Relaxed structures from a DFT study of these cases:
- (cyclopentadienyl)tris(dimethylamido)hafnium adsorbed on amorphous HfO2 with 6.7 F per nm²
- the reaction HfCp(NMe2)3 → Hf(C5H5)(NMe2)2* + NMe2* (HfCp(NMe2)3 = (cyclopentadienyl)tris(dimethylamido)hafnium) on amorphous HfO2 with 6.7 F per nm²
- the reaction F* + HfCp(NMe2)3 → NMe2* + Hf(C5H5)F(NMe2)2 (HfCp(NMe2)3 = (cyclopentadienyl)tris(dimethylamido)hafnium) on amorphous HfO2 with 6.7 F per nm²

They can include metastable forms and reference structures, such as a clean host or a free molecule. Learned potentials proposed many of the starting structures, and made any amorphous part.

A slab (C11F8H29Hf29N3O55), relaxed in r2SCAN+rVV10 with the first 49 atoms held:
135
Lattice="11.0452 0 0 -0.3012 10.8186 0 0 0 35" pbc="T T F"
H 3.936 6.808 6
O 4.146 7.474 6.655
H 0.503 1.544 7.021
H 2.618 3.776 7.006
O 1.034 0.885 7.479
O 1.971 3.436 7.627
H 6.892 8.544 7.691
O 1.544 9.102 7.87
O 9.528 8.735 8.066
Hf 3.057 7.979 8.209
H 4.377 10.627 8.22
O 2.018 6.307 8.3
O 4.565 9.685 8.312
O 6.901 8.256 8.61
Hf -0.088 9.996 8.558
O 10.165 4.413 8.75
Hf 2.333 1.742 8.914
O 4.261 1.958 8.916
Hf 1.026 4.792 8.981
H 6.879 6.044 8.958
O 9.872 0.572 9.287
O 6.962 5.309 9.578
O 7.57 2.533 9.751
Hf 8.725 8.243 9.782
O 1.72 0.124 9.932
Hf 5.617 9.168 10.042
O 1.548 3.061 10.13
Hf 8.717 4.309 10.109
O 3.958 7.954 10.117
Hf 5.618 2.347 10.356
O 9.403 6.454 10.39
O 10.53 9.066 10.431
O 5.564 0.263 10.567
Hf 8.797 1.012 10.78
O 7.66 9.826 10.836
O 0.983 5.385 10.872
O 5.046 4.194 10.951
O 6.887 7.56 10.973
O 9.74 2.813 11.216
Hf 6.206 5.764 11.69
O 1.466 8.172 11.661
Hf 0.732 10.249 11.7
Hf -0.152 6.857 11.828
Hf 0.517 3.438 11.92
O 7.726 4.499 11.956
O 4.279 2.08 12.061
O 6.846 1.814 12.203
Hf 3.387 7.977 12.179
O 5.192 9.052 12.168
O 9.96 0.174 12.244
O 0.986 1.495 12.334
O 4.185 6.147 12.369
O 10.293 5.046 12.597
O 2.788 10.197 12.586
Hf 5.171 0.312 12.678
Hf 4.035 3.947 12.824
O 9.4 8.11 12.806
Hf 7.377 8.736 12.755
O 2.053 4.105 13.176
O 6.846 6.857 13.389
Hf 7.366 3.168 13.613
O 6.7 10.469 13.576
O 5.769 4.389 13.681
O 0.418 9.879 13.709
O 0.399 6.851 13.925
Hf 10.74 1.069 13.959
O -0.048 3.152 14.214
O 2.96 8.09 14.237
O 8.809 1.798 14.29
O 4.442 0.126 14.597
O 3.789 2.749 14.582
Hf 10.296 5.125 14.577
O 8.307 4.754 14.706
Hf 10.123 8.593 14.743
Hf 2.216 10.107 14.725
O 7.901 8.659 14.915
O 1.516 1.191 14.987
O 6.427 1.88 15.145
Hf 1.906 3.295 15.109
Hf 7.499 6.616 15.229
Hf 7.894 0.27 15.269
O 9.568 10.503 15.295
O 3.287 5.211 15.373
Hf 1.88 6.858 15.397
O 9.494 6.803 15.627
F 5.467 7.142 15.735
O 0.83 5.018 15.845
O 0.928 8.602 15.871
Hf 4.606 1.588 16.007
H 8.344 3.298 16.339
F 2.862 10.81 16.597
H 10.545 1.9 16.725
Hf 4.619 5.552 16.744
F 6.204 10.603 16.741
F 5.11 3.581 16.785
F 6.751 5.498 16.843
F 2.758 2.662 16.882
F 3.161 7.094 17.063
C 8.181 2.873 17.327
N 8.58 1.457 17.377
H 7.118 3.009 17.543
H 7.666 7.673 17.474
H 10.393 0.372 17.583
C 10.032 1.398 17.557
H 6.104 8.52 17.604
H 4.374 9.82 17.871
H 8.75 3.473 18.044
C 7.009 8.259 18.145
N 5.08 1.067 18.349
H 9.533 8.351 18.418
H 10.34 1.92 18.472
F 4.349 5.406 18.639
N 7.733 9.417 18.606
Hf 7.232 0.508 18.733
C 4.387 10.499 18.716
H 3.23 1.901 18.941
H 4.586 3.02 19.023
H 6.754 7.568 18.965
C 4.289 1.988 19.194
C 8.993 8.952 19.163
H 3.396 10.479 19.171
H 9.647 9.773 19.44
H 5.059 10.054 19.49
H 8.907 3.016 19.985
H 8.845 8.309 20.045
H 4.392 1.767 20.259
C 8.344 2.177 20.357
H 6.292 2.999 20.507
H 9.903 0.618 20.567
C 6.967 2.17 20.64
C 8.869 0.905 20.667
C 6.638 0.883 21.14
C 7.817 0.105 21.161
H 5.665 0.555 21.47
H 7.592 9.896 21.479

A slab (C11F8H29Hf29N3O55), relaxed in r2SCAN+rVV10 with the first 49 atoms held:
135
Lattice="11.0452 0 0 -0.3012 10.8186 0 0 0 35" pbc="T T F"
H 3.936 6.808 6
O 4.146 7.474 6.655
H 0.503 1.544 7.021
H 2.618 3.776 7.006
O 1.034 0.885 7.479
O 1.971 3.436 7.627
H 6.892 8.544 7.691
O 1.544 9.102 7.87
O 9.528 8.735 8.066
Hf 3.057 7.979 8.209
H 4.377 10.627 8.22
O 2.018 6.307 8.3
O 4.565 9.685 8.312
O 6.901 8.256 8.61
Hf -0.088 9.996 8.558
O 10.165 4.413 8.75
Hf 2.333 1.742 8.914
O 4.261 1.958 8.916
Hf 1.026 4.792 8.981
H 6.879 6.044 8.958
O 9.872 0.572 9.287
O 6.962 5.309 9.578
O 7.57 2.533 9.751
Hf 8.725 8.243 9.782
O 1.72 0.124 9.932
Hf 5.617 9.168 10.042
O 1.548 3.061 10.13
Hf 8.717 4.309 10.109
O 3.958 7.954 10.117
Hf 5.618 2.347 10.356
O 9.403 6.454 10.39
O 10.53 9.066 10.431
O 5.564 0.263 10.567
Hf 8.797 1.012 10.78
O 7.66 9.826 10.836
O 0.983 5.385 10.872
O 5.046 4.194 10.951
O 6.887 7.56 10.973
O 9.74 2.813 11.216
Hf 6.206 5.764 11.69
O 1.466 8.172 11.661
Hf 0.732 10.249 11.7
Hf -0.152 6.857 11.828
Hf 0.517 3.438 11.92
O 7.726 4.499 11.956
O 4.279 2.08 12.061
O 6.846 1.814 12.203
Hf 3.387 7.977 12.179
O 5.192 9.052 12.168
O 9.961 0.183 12.245
O 0.99 1.499 12.348
O 4.182 6.148 12.37
O 10.294 5.042 12.604
O 2.784 10.192 12.573
Hf 5.175 0.317 12.666
Hf 4.034 3.946 12.828
O 9.402 8.117 12.802
Hf 7.375 8.728 12.759
O 2.049 4.104 13.191
O 6.865 6.841 13.383
Hf 7.369 3.18 13.614
O 6.69 10.46 13.586
O 5.775 4.404 13.666
O 0.421 9.891 13.714
O 0.403 6.851 13.922
Hf 10.739 1.065 13.97
O -0.047 3.145 14.235
O 2.96 8.107 14.237
O 8.805 1.792 14.311
O 4.413 0.207 14.549
O 3.795 2.772 14.591
Hf 10.305 5.118 14.586
Hf 10.126 8.596 14.739
Hf 2.235 10.12 14.711
O 8.32 4.717 14.753
O 7.889 8.634 14.922
O 1.51 1.191 15.027
O 6.444 1.942 15.128
Hf 1.917 3.294 15.125
Hf 7.509 6.589 15.227
Hf 7.846 0.298 15.268
O 9.529 10.496 15.276
O 3.293 5.244 15.401
Hf 1.879 6.871 15.399
O 9.497 6.8 15.62
F 5.498 7.182 15.725
O 0.838 5.02 15.851
O 0.911 8.605 15.87
Hf 4.627 1.609 16.028
H 8.711 2.961 16.599
F 2.966 10.747 16.578
F 5.904 10.764 16.611
F 5.158 3.656 16.705
Hf 4.632 5.614 16.757
F 2.812 2.637 16.9
F 6.781 5.598 16.915
F 3.173 7.177 17.035
H 10.548 1.362 17.173
H 7.675 8.651 17.152
H 7.199 2.785 17.448
N 8.475 1.058 17.537
C 8.26 2.528 17.499
H 9.836 10.57 17.726
H 5.06 8.6 17.792
C 9.893 0.803 17.851
C 7.258 8.753 18.144
H 8.691 3.028 18.369
N 4.968 1.318 18.522
C 5.883 8.727 18.478
F 4.277 5.487 18.629
H 3.531 10.321 18.666
Hf 6.906 0.315 18.809
H 2.885 0.979 18.802
H 10.143 1.105 18.873
H 3.948 3.131 18.931
H 5.706 3.27 18.994
C 3.84 0.513 19.062
C 4.866 2.619 19.222
C 7.996 9.029 19.316
H 9.069 9.123 19.387
C 5.776 8.998 19.861
H 9.266 2.398 20.094
H 3.897 0.471 20.158
H 4.833 2.476 20.305
H 4.856 9.037 20.425
C 7.082 9.182 20.378
N 7.445 1.394 20.457
C 8.538 2.237 20.884
H 8.176 3.223 21.21
H 5.718 0.523 21.338
H 7.336 9.404 21.402
C 6.583 1.142 21.601
H 9.072 1.79 21.737
H 6.189 2.08 22.014
H 7.122 0.625 22.41

A slab (C11F8H29Hf29N3O55), relaxed in r2SCAN+rVV10 with the first 49 atoms held:
135
Lattice="11.0452 0 0 -0.3012 10.8186 0 0 0 35" pbc="T T F"
H 3.936 6.808 6
O 4.146 7.474 6.655
H 0.503 1.544 7.021
H 2.618 3.776 7.006
O 1.034 0.885 7.479
O 1.971 3.436 7.627
H 6.892 8.544 7.691
O 1.544 9.102 7.87
O 9.528 8.735 8.066
Hf 3.057 7.979 8.209
H 4.377 10.627 8.22
O 2.018 6.307 8.3
O 4.565 9.685 8.312
O 6.901 8.256 8.61
Hf -0.088 9.996 8.558
O 10.165 4.413 8.75
Hf 2.333 1.742 8.914
O 4.261 1.958 8.916
Hf 1.026 4.792 8.981
H 6.879 6.044 8.958
O 9.872 0.572 9.287
O 6.962 5.309 9.578
O 7.57 2.533 9.751
Hf 8.725 8.243 9.782
O 1.72 0.124 9.932
Hf 5.617 9.168 10.042
O 1.548 3.061 10.13
Hf 8.717 4.309 10.109
O 3.958 7.954 10.117
Hf 5.618 2.347 10.356
O 9.403 6.454 10.39
O 10.53 9.066 10.431
O 5.564 0.263 10.567
Hf 8.797 1.012 10.78
O 7.66 9.826 10.836
O 0.983 5.385 10.872
O 5.046 4.194 10.951
O 6.887 7.56 10.973
O 9.74 2.813 11.216
Hf 6.206 5.764 11.69
O 1.466 8.172 11.661
Hf 0.732 10.249 11.7
Hf -0.152 6.857 11.828
Hf 0.517 3.438 11.92
O 7.726 4.499 11.956
O 4.279 2.08 12.061
O 6.846 1.814 12.203
Hf 3.387 7.977 12.179
O 5.192 9.052 12.168
O 9.952 0.188 12.251
O 0.981 1.496 12.349
O 4.175 6.144 12.359
O 10.292 5.042 12.603
O 2.766 10.179 12.583
Hf 5.206 0.323 12.668
Hf 4.029 3.958 12.804
O 9.393 8.112 12.808
Hf 7.365 8.728 12.784
O 2.045 4.115 13.188
O 6.844 6.837 13.389
Hf 7.37 3.192 13.601
O 6.69 10.455 13.638
O 5.765 4.408 13.654
O 0.404 9.877 13.718
O 0.401 6.846 13.929
Hf 10.724 1.052 13.975
O -0.049 3.139 14.231
O 2.966 8.081 14.244
O 8.797 1.812 14.343
O 4.404 0.161 14.54
O 3.783 2.76 14.549
Hf 10.295 5.12 14.586
O 8.31 4.719 14.739
Hf 10.103 8.577 14.739
Hf 2.21 10.098 14.722
O 7.869 8.585 14.934
O 1.514 1.174 15.012
O 6.391 1.966 15.031
Hf 1.897 3.3 15.114
Hf 7.48 6.573 15.24
Hf 7.82 0.374 15.341
O 9.485 10.475 15.253
O 3.292 5.173 15.427
Hf 1.889 6.856 15.41
O 9.487 6.782 15.627
O 0.833 5.012 15.848
F 5.46 7.098 15.761
Hf 4.584 1.607 15.928
O 0.924 8.593 15.871
H 8.63 3.06 16.549
F 2.971 10.777 16.61
F 6.176 0.222 16.754
Hf 4.616 5.511 16.81
H 10.587 1.559 16.87
F 2.799 2.611 16.869
F 5.133 3.517 16.86
F 6.752 5.508 16.908
F 3.17 7.086 17.073
H 8.344 8.742 17.191
N 8.588 1.142 17.495
C 8.265 2.593 17.471
H 7.193 2.77 17.526
H 5.667 8.788 17.515
H 10.384 0.003 17.657
C 10.049 1.04 17.675
C 7.816 8.725 18.132
H 8.745 3.122 18.3
C 6.404 8.734 18.302
H 4.627 0.001 18.397
H 10.368 1.499 18.617
H 4.181 1.727 18.596
F 4.237 5.334 18.672
C 4.571 0.825 19.103
Hf 7.546 0.111 19.182
C 8.411 8.688 19.411
H 9.472 8.678 19.607
N 5.843 1.084 19.746
C 6.134 8.718 19.685
H 3.795 0.558 19.835
H 5.154 8.73 20.137
H 8.166 2.661 20.162
C 7.372 8.701 20.371
H 9.893 2.521 20.528
H 5.307 2.958 20.57
N 8.807 0.698 20.656
C 8.895 2.147 20.793
C 5.626 1.956 20.89
H 10.778 0.411 21.346
H 7.492 8.697 21.443
H 4.833 1.553 21.535
H 6.523 2.054 21.496
H 9.419 9.825 21.524
C 9.751 0.091 21.571
H 8.694 2.455 21.829
H 9.541 0.393 22.607

A slab (C11F8H29Hf29N3O55), relaxed in r2SCAN+rVV10 with the first 49 atoms held:
135
Lattice="11.0452 0 0 -0.3012 10.8186 0 0 0 35" pbc="T T F"
H 3.936 6.808 6
O 4.146 7.474 6.655
H 0.503 1.544 7.021
H 2.618 3.776 7.006
O 1.034 0.885 7.479
O 1.971 3.436 7.627
H 6.892 8.544 7.691
O 1.544 9.102 7.87
O 9.528 8.735 8.066
Hf 3.057 7.979 8.209
H 4.377 10.627 8.22
O 2.018 6.307 8.3
O 4.565 9.685 8.312
O 6.901 8.256 8.61
Hf -0.088 9.996 8.558
O 10.165 4.413 8.75
Hf 2.333 1.742 8.914
O 4.261 1.958 8.916
Hf 1.026 4.792 8.981
H 6.879 6.044 8.958
O 9.872 0.572 9.287
O 6.962 5.309 9.578
O 7.57 2.533 9.751
Hf 8.725 8.243 9.782
O 1.72 0.124 9.932
Hf 5.617 9.168 10.042
O 1.548 3.061 10.13
Hf 8.717 4.309 10.109
O 3.958 7.954 10.117
Hf 5.618 2.347 10.356
O 9.403 6.454 10.39
O 10.53 9.066 10.431
O 5.564 0.263 10.567
Hf 8.797 1.012 10.78
O 7.66 9.826 10.836
O 0.983 5.385 10.872
O 5.046 4.194 10.951
O 6.887 7.56 10.973
O 9.74 2.813 11.216
Hf 6.206 5.764 11.69
O 1.466 8.172 11.661
Hf 0.732 10.249 11.7
Hf -0.152 6.857 11.828
Hf 0.517 3.438 11.92
O 7.726 4.499 11.956
O 4.279 2.08 12.061
O 6.846 1.814 12.203
Hf 3.387 7.977 12.179
O 5.192 9.052 12.168
O 9.922 0.178 12.27
O 0.967 1.484 12.335
O 4.188 6.147 12.349
Hf 5.166 0.322 12.64
O 10.302 5.057 12.594
O 2.772 10.179 12.566
Hf 7.395 8.709 12.744
Hf 4.044 3.976 12.802
O 9.405 8.108 12.821
O 2.066 4.073 13.177
O 6.853 6.844 13.38
O 6.7 10.462 13.521
Hf 7.392 3.181 13.607
O 5.785 4.405 13.655
O 0.395 9.896 13.714
Hf 10.714 1.056 13.984
O 0.406 6.866 14
O -0.064 3.138 14.18
O 8.786 1.773 14.347
O 2.918 8.094 14.287
O 4.44 0.145 14.529
O 3.828 2.805 14.573
Hf 10.32 5.137 14.569
O 8.342 4.732 14.701
Hf 2.226 10.05 14.713
Hf 10.13 8.612 14.779
O 7.862 8.662 14.919
O 1.501 1.193 15.004
O 6.413 1.929 15.02
Hf 1.898 3.241 15.089
Hf 7.781 0.225 15.193
Hf 7.494 6.575 15.219
O 3.359 5.38 15.424
O 9.503 10.518 15.365
Hf 1.845 6.839 15.628
O 9.482 6.811 15.637
O 0.886 4.944 15.772
Hf 4.625 1.605 15.903
F 5.557 7.083 15.851
O 0.939 8.711 15.869
F 3.324 0.039 16.584
F 6.421 0.14 16.74
F 2.831 2.574 16.838
F 6.826 5.334 16.768
Hf 4.692 5.427 16.851
F 5.189 3.425 16.996
F 3.341 7.229 17.202
H 10.292 5.55 17.587
H 10.261 7.868 17.899
H 2.636 9.189 17.98
H 0.617 4.582 18.144
F 3.195 4.862 18.131
N 0.956 6.677 18.141
H 5.299 8.405 18.151
C 0.075 5.511 18.304
H 6.84 7.553 18.348
H 0.654 8.781 18.334
C 0.132 7.845 18.505
H 3.968 10.083 18.703
N 5.12 6.405 18.824
C 5.831 7.687 18.77
C 3.005 9.597 18.913
H 6.993 5.469 19.173
H 2.303 10.386 19.221
H 10.658 5.485 19.299
H 5.593 4.43 19.446
Hf 2.846 6.627 19.387
C 5.966 5.451 19.556
H -0.185 7.802 19.558
H 5.956 8.115 19.772
N 3.135 8.583 19.939
H 1.472 3.888 20.163
H 6.008 5.679 20.627
C 1.918 4.69 20.729
H 4.038 4.07 20.824
H 4.517 9.843 20.894
C 3.28 4.797 21.062
H 0.212 6.073 21.121
C 3.627 9.241 21.132
C 1.262 5.843 21.213
H 2.881 9.937 21.543
C 3.472 6.018 21.753
C 2.216 6.653 21.856
H 3.91 8.541 21.914
H 4.41 6.388 22.14
H 2.012 7.605 22.317

A slab (C11F8H29Hf29N3O55), relaxed in r2SCAN+rVV10 with the first 49 atoms held:
135
Lattice="11.0452 0 0 -0.3012 10.8186 0 0 0 35" pbc="T T F"
H 3.936 6.808 6
O 4.146 7.474 6.655
H 0.503 1.544 7.021
H 2.618 3.776 7.006
O 1.034 0.885 7.479
O 1.971 3.436 7.627
H 6.892 8.544 7.691
O 1.544 9.102 7.87
O 9.528 8.735 8.066
Hf 3.057 7.979 8.209
H 4.377 10.627 8.22
O 2.018 6.307 8.3
O 4.565 9.685 8.312
O 6.901 8.256 8.61
Hf -0.088 9.996 8.558
O 10.165 4.413 8.75
Hf 2.333 1.742 8.914
O 4.261 1.958 8.916
Hf 1.026 4.792 8.981
H 6.879 6.044 8.958
O 9.872 0.572 9.287
O 6.962 5.309 9.578
O 7.57 2.533 9.751
Hf 8.725 8.243 9.782
O 1.72 0.124 9.932
Hf 5.617 9.168 10.042
O 1.548 3.061 10.13
Hf 8.717 4.309 10.109
O 3.958 7.954 10.117
Hf 5.618 2.347 10.356
O 9.403 6.454 10.39
O 10.53 9.066 10.431
O 5.564 0.263 10.567
Hf 8.797 1.012 10.78
O 7.66 9.826 10.836
O 0.983 5.385 10.872
O 5.046 4.194 10.951
O 6.887 7.56 10.973
O 9.74 2.813 11.216
Hf 6.206 5.764 11.69
O 1.466 8.172 11.661
Hf 0.732 10.249 11.7
Hf -0.152 6.857 11.828
Hf 0.517 3.438 11.92
O 7.726 4.499 11.956
O 4.279 2.08 12.061
O 6.846 1.814 12.203
Hf 3.387 7.977 12.179
O 5.192 9.052 12.168
O 9.96 0.183 12.246
O 0.989 1.499 12.348
O 4.182 6.148 12.37
O 10.294 5.043 12.604
O 2.783 10.191 12.573
Hf 5.175 0.317 12.666
Hf 4.035 3.946 12.827
O 9.401 8.117 12.803
Hf 7.375 8.728 12.759
O 2.05 4.104 13.19
O 6.864 6.841 13.383
Hf 7.37 3.18 13.614
O 6.689 10.46 13.586
O 5.775 4.404 13.667
O 0.42 9.891 13.714
O 0.403 6.851 13.923
Hf 10.739 1.065 13.971
O -0.047 3.145 14.235
O 2.96 8.106 14.237
O 8.804 1.792 14.313
O 4.413 0.208 14.548
O 3.795 2.771 14.59
Hf 10.306 5.119 14.585
Hf 10.125 8.596 14.738
Hf 2.234 10.121 14.71
O 8.32 4.716 14.752
O 7.888 8.634 14.923
O 1.51 1.191 15.026
O 6.444 1.941 15.128
Hf 1.918 3.296 15.124
Hf 7.509 6.589 15.227
Hf 7.844 0.298 15.27
O 9.528 10.496 15.276
O 3.293 5.242 15.401
Hf 1.88 6.872 15.4
O 9.497 6.8 15.62
F 5.499 7.183 15.732
O 0.839 5.02 15.851
O 0.912 8.607 15.87
Hf 4.626 1.608 16.027
H 8.63 2.972 16.592
F 2.964 10.749 16.576
F 5.9 10.764 16.612
F 5.159 3.653 16.708
Hf 4.633 5.611 16.757
F 2.811 2.636 16.898
F 6.782 5.597 16.915
F 3.173 7.173 17.037
H 10.541 1.396 17.183
H 7.665 8.653 17.155
N 8.471 1.059 17.536
C 8.237 2.528 17.513
H 7.17 2.771 17.521
H 9.846 10.587 17.695
C 9.891 0.813 17.846
H 5.061 8.592 17.829
C 7.262 8.764 18.153
H 8.706 3.029 18.362
N 4.957 1.315 18.529
C 5.892 8.732 18.504
F 4.287 5.49 18.631
H 3.542 10.304 18.662
Hf 6.905 0.329 18.813
H 2.877 0.95 18.795
H 10.134 1.091 18.877
H 3.911 3.116 18.924
H 5.667 3.276 19.008
C 3.836 0.496 19.06
C 4.832 2.616 19.225
C 8.013 9.056 19.312
H 9.087 9.157 19.368
C 5.801 9.018 19.885
H 9.285 2.4 20.104
H 3.886 0.452 20.157
H 4.788 2.474 20.309
N 7.447 1.423 20.448
C 7.113 9.214 20.384
H 4.888 9.058 20.46
C 8.554 2.238 20.891
H 8.209 3.224 21.235
H 5.701 0.569 21.305
H 7.377 9.449 21.402
C 6.572 1.174 21.582
H 9.08 1.767 21.737
H 6.185 2.113 21.999
H 7.096 0.642 22.391

A slab (C11F8H29Hf29N3O55), relaxed in r2SCAN+rVV10 with the first 49 atoms held:
135
Lattice="11.0452 0 0 -0.3012 10.8186 0 0 0 35" pbc="T T F"
H 3.936 6.808 6
O 4.146 7.474 6.655
H 0.503 1.544 7.021
H 2.618 3.776 7.006
O 1.034 0.885 7.479
O 1.971 3.436 7.627
H 6.892 8.544 7.691
O 1.544 9.102 7.87
O 9.528 8.735 8.066
Hf 3.057 7.979 8.209
H 4.377 10.627 8.22
O 2.018 6.307 8.3
O 4.565 9.685 8.312
O 6.901 8.256 8.61
Hf -0.088 9.996 8.558
O 10.165 4.413 8.75
Hf 2.333 1.742 8.914
O 4.261 1.958 8.916
Hf 1.026 4.792 8.981
H 6.879 6.044 8.958
O 9.872 0.572 9.287
O 6.962 5.309 9.578
O 7.57 2.533 9.751
Hf 8.725 8.243 9.782
O 1.72 0.124 9.932
Hf 5.617 9.168 10.042
O 1.548 3.061 10.13
Hf 8.717 4.309 10.109
O 3.958 7.954 10.117
Hf 5.618 2.347 10.356
O 9.403 6.454 10.39
O 10.53 9.066 10.431
O 5.564 0.263 10.567
Hf 8.797 1.012 10.78
O 7.66 9.826 10.836
O 0.983 5.385 10.872
O 5.046 4.194 10.951
O 6.887 7.56 10.973
O 9.74 2.813 11.216
Hf 6.206 5.764 11.69
O 1.466 8.172 11.661
Hf 0.732 10.249 11.7
Hf -0.152 6.857 11.828
Hf 0.517 3.438 11.92
O 7.726 4.499 11.956
O 4.279 2.08 12.061
O 6.846 1.814 12.203
Hf 3.387 7.977 12.179
O 5.192 9.052 12.168
O 9.961 0.174 12.244
O 0.986 1.495 12.335
O 4.184 6.146 12.367
O 10.294 5.046 12.597
O 2.788 10.197 12.587
Hf 5.172 0.312 12.678
Hf 4.035 3.947 12.824
O 9.401 8.11 12.807
Hf 7.377 8.736 12.755
O 2.052 4.105 13.177
O 6.846 6.857 13.388
Hf 7.365 3.169 13.613
O 6.701 10.469 13.577
O 5.769 4.389 13.681
O 0.418 9.879 13.71
O 0.399 6.851 13.926
Hf 10.74 1.068 13.959
O -0.048 3.151 14.216
O 2.96 8.09 14.237
O 8.809 1.797 14.289
O 4.443 0.127 14.596
O 3.79 2.75 14.583
Hf 10.296 5.125 14.577
O 8.308 4.753 14.705
Hf 10.123 8.593 14.744
Hf 2.217 10.107 14.725
O 7.9 8.658 14.916
O 1.516 1.191 14.988
O 6.428 1.881 15.146
Hf 1.906 3.295 15.11
Hf 7.499 6.615 15.228
Hf 7.893 0.27 15.268
O 9.567 10.502 15.294
O 3.287 5.211 15.374
Hf 1.881 6.858 15.398
O 9.494 6.802 15.627
F 5.468 7.141 15.734
O 0.83 5.019 15.846
O 0.928 8.602 15.871
Hf 4.607 1.588 16.008
H 8.377 3.292 16.332
F 2.864 10.809 16.597
H 10.556 1.875 16.733
Hf 4.619 5.553 16.745
F 6.202 10.608 16.743
F 5.112 3.581 16.786
F 6.752 5.499 16.843
F 2.758 2.661 16.882
F 3.161 7.094 17.064
C 8.197 2.872 17.32
N 8.583 1.453 17.378
H 7.132 3.018 17.521
H 7.651 7.673 17.483
H 10.385 0.354 17.599
C 10.034 1.383 17.565
H 6.095 8.53 17.597
H 4.383 9.823 17.882
H 8.762 3.471 18.042
C 6.992 8.262 18.147
N 5.078 1.074 18.352
H 9.512 8.334 18.441
H 10.343 1.907 18.478
F 4.351 5.408 18.64
N 7.719 9.415 18.617
Hf 7.228 0.511 18.733
C 4.376 10.509 18.722
H 3.233 1.92 18.946
H 4.596 3.03 19.027
H 6.724 7.573 18.965
H 3.371 10.493 19.148
C 4.293 2 19.197
C 8.971 8.938 19.184
H 9.63 9.751 19.47
H 5.028 10.073 19.516
H 8.917 3.013 19.977
H 8.809 8.292 20.062
H 4.396 1.777 20.262
C 8.35 2.178 20.352
H 6.302 3.01 20.501
H 9.903 0.613 20.566
C 6.974 2.178 20.637
C 8.871 0.906 20.667
C 6.64 0.895 21.142
C 7.816 0.112 21.164
H 5.667 0.573 21.475
H 7.586 9.904 21.487

A slab (C11F8H29Hf29N3O55), relaxed in r2SCAN+rVV10 with the first 49 atoms held:
135
Lattice="11.0452 0 0 -0.3012 10.8186 0 0 0 35" pbc="T T F"
H 3.936 6.808 6
O 4.146 7.474 6.655
H 0.503 1.544 7.021
H 2.618 3.776 7.006
O 1.034 0.885 7.479
O 1.971 3.436 7.627
H 6.892 8.544 7.691
O 1.544 9.102 7.87
O 9.528 8.735 8.066
Hf 3.057 7.979 8.209
H 4.377 10.627 8.22
O 2.018 6.307 8.3
O 4.565 9.685 8.312
O 6.901 8.256 8.61
Hf -0.088 9.996 8.558
O 10.165 4.413 8.75
Hf 2.333 1.742 8.914
O 4.261 1.958 8.916
Hf 1.026 4.792 8.981
H 6.879 6.044 8.958
O 9.872 0.572 9.287
O 6.962 5.309 9.578
O 7.57 2.533 9.751
Hf 8.725 8.243 9.782
O 1.72 0.124 9.932
Hf 5.617 9.168 10.042
O 1.548 3.061 10.13
Hf 8.717 4.309 10.109
O 3.958 7.954 10.117
Hf 5.618 2.347 10.356
O 9.403 6.454 10.39
O 10.53 9.066 10.431
O 5.564 0.263 10.567
Hf 8.797 1.012 10.78
O 7.66 9.826 10.836
O 0.983 5.385 10.872
O 5.046 4.194 10.951
O 6.887 7.56 10.973
O 9.74 2.813 11.216
Hf 6.206 5.764 11.69
O 1.466 8.172 11.661
Hf 0.732 10.249 11.7
Hf -0.152 6.857 11.828
Hf 0.517 3.438 11.92
O 7.726 4.499 11.956
O 4.279 2.08 12.061
O 6.846 1.814 12.203
Hf 3.387 7.977 12.179
O 5.192 9.052 12.168
O 9.95 0.174 12.26
O 0.978 1.493 12.333
O 4.189 6.152 12.37
O 10.293 5.044 12.61
O 2.791 10.218 12.6
Hf 5.129 0.312 12.678
Hf 7.384 8.711 12.731
Hf 4.055 3.943 12.847
O 9.406 8.123 12.809
O 2.067 4.099 13.17
O 6.885 6.838 13.379
O 6.679 10.45 13.507
Hf 7.416 3.182 13.589
O 5.798 4.404 13.662
O 0.423 9.889 13.718
O 0.396 6.861 13.925
Hf 10.746 1.069 13.973
O -0.026 3.153 14.228
O 2.957 8.1 14.227
O 8.84 1.802 14.312
O 3.804 2.731 14.619
Hf 10.3 5.129 14.594
O 4.455 0.082 14.657
O 8.315 4.739 14.774
Hf 10.125 8.613 14.751
Hf 2.212 10.123 14.763
O 7.875 8.682 14.913
O 1.541 1.187 14.989
O 6.471 1.924 14.979
Hf 1.928 3.305 15.113
Hf 7.842 0.213 15.151
Hf 7.506 6.606 15.236
O 9.557 10.516 15.34
O 3.297 5.206 15.361
Hf 1.895 6.856 15.387
O 9.492 6.829 15.619
F 5.462 7.123 15.665
O 0.84 5.036 15.839
O 0.942 8.618 15.871
Hf 4.801 1.586 16
F 3.085 0.032 16.725
F 5.23 3.632 16.686
Hf 4.634 5.555 16.744
H 0.044 1.818 16.835
N 6.579 0.197 16.898
H 5.191 9.217 16.851
F 2.595 2.771 16.999
F 6.781 5.678 16.956
F 3.179 7.113 17.02
H 7.763 1.908 17.359
C 5.8 9.793 17.55
H 0.078 10.103 17.624
C 7.38 1.001 17.847
C 0.152 1.492 17.856
H 6.632 9.16 17.894
F 4.49 1.558 18.032
H 8.236 0.438 18.244
H 2.463 9.123 18.247
C 0.31 0.147 18.271
H 5.181 10.042 18.42
F 4.25 5.377 18.6
H 6.775 1.335 18.696
Hf 2.51 1.244 18.848
C 0.175 2.318 18.992
H 0.096 3.395 18.986
C 2.732 9.096 19.302
H 3.631 8.468 19.394
C 0.393 0.146 19.682
H 1.926 8.566 19.84
N 2.952 10.425 19.834
C 0.33 1.481 20.127
H 4.983 3.542 20.12
H 5 1.771 20.235
N 3.063 2.642 20.209
H 0.228 10.096 20.308
C 4.484 2.672 20.562
H 1.362 3.82 20.643
H 2.898 4.688 20.653
C 2.413 3.737 20.904
H 0.397 1.805 21.154
C 3.23 10.34 21.251
H 4.139 9.75 21.445
H 3.662 0.508 21.691
H 4.595 2.737 21.653
H 2.409 9.838 21.793
H 2.486 3.608 21.994
